Computed values

- triclinic Al3 Ga1 Mg2 S4 Se4 (space group P1): HSE06 volume 24.0 Å³ per atom
- Ba2CaPt7B2 (space group C2/m): r2SCAN density of states within about 0.4 eV of the Fermi level 0.224 states/eV per atom